Simulation summary

gaseous ScH, name: scandium monohydride by CCSD(T)//ωB97X-D3(BJ) (remark: not checked against measurements) -> anion vertical detachment energy 0.99 eV
gaseous TiClI, name: chloroiodotitanium by ωB97M-V//ωB97X-D3(BJ) (remark: not checked against measurements; a ground state's spin is unsure; probably a little low, as the bonds to iodine come out too short) -> anion vertical detachment energy 1.59 eV
gaseous ZrCl(OMe)3, name: chlorotrimethoxozirconium by r2SCAN-D4//ωB97X-D3(BJ) (remark: not checked against measurements; the ion is at best metastable) -> anion vertical detachment energy 1.42 eV
gaseous WF(OH), name: fluoro(hydroxo)tungsten by r2SCAN-D4//ωB97X-D3(BJ) (remark: not checked against measurements) -> anion vertical detachment energy 1.13 eV